Computed values

bixbyite indium oxide, gallium dopant on an indium site paired with a gallium dopant on an indium site, charge +1, spin 1/2, on the In site with 6 O at a mean 2.18 Å and the In site with 6 O at a mean 2.19 Å, about C1 symmetry, nucleus: In with 6 O at 2.09 to 2.32 Å, 4.85 Å from the atom with the most spin; DD-PBE0 on HSE06 geometries (remark: the isotropic part lacks core polarization); indium-115 isotropic HFC constant -28.0 MHz; ¹¹⁵In dipolar hyperfine coupling T (A∥ = A_iso + 2T) 1.27 MHz